Simulation summary

| crystal | case | method | remark | ΔG(TS3, H transfer) vs. separated reactants at 25 °C [kJ/mol] |
|---|---|---|---|---|
| aqueous-phase Si–Si bond scission by water (aided by NH$_3$) in the SiH$_2$F-SiH$_3$ cluster model of Si | 1 M etchant, 3 more waters treated explicitly, associative channel | ωB97M-V/C-PCM//B3LYP-D4 | this method missed its lab check; in ωB97M-V/SMD it lies below a neighboring minimum, so is no barrier from that side | 28.4 |